| formula | space group | functional | calculated Eg [eV] |
|---|---|---|---|
| C13H16N4O2 | P-1 | r²SCAN+rVV10 | 2.9 |